{"formula": "zinc-blende GeSi", "case": "point defect Hf_Si, ordered model, neutral, 1e20 defects/cm³", "xc": "HSE06 (partly with r²SCAN force constants) + T-matrix and Boltzmann transport", "remark": "the same calculation in r2SCAN missed its lab check; from a small supercell, whose images affect the defect strongly; the real, disordered material conducts heat much less well", "lattice thermal conductivity at 300 K with a boundary scattering length of 20 nm [W m⁻¹ K⁻¹]": 7.11, "lattice thermal conductivity at 300 K with a boundary scattering length of 100 nm [W m⁻¹ K⁻¹]": 12.8, "lattice thermal conductivity at 300 K with a boundary scattering length of 1000 nm [W m⁻¹ K⁻¹]": 18.8}
{"formula": "GaN (wurtzite), Y content 16.7% of cation sites", "case": "(0001) film at -2% biaxial strain, one quasi-random Ga40Y8N48 cell", "xc": "r²SCAN", "remark": "not checked against measurements", "squared thickness-mode coupling factor k_t² [%]": 2.1}